* tetragonal YFe2Ga2C (space group P4/mmm): HSE mean density of states in a window of roughly ±0.2 eV centred on EF 0.267 states/eV per atom, Hill shear modulus 120.1 GPa, VRH-averaged elastic modulus E 290.8 GPa, elastic modulus C11 358.2 GPa, elastic modulus C12 125.9 GPa, elastic modulus C13 83.64 GPa
* tetragonal CaPtSiN (space group P4/nmm): HSE mean density of states in a window of roughly ±0.2 eV centred on EF 0.154 states/eV per atom, Hill shear modulus 62.08 GPa, VRH-averaged elastic modulus E 161.5 GPa, elastic modulus C11 193.6 GPa, elastic modulus C12 107.8 GPa, elastic modulus C13 88.53 GPa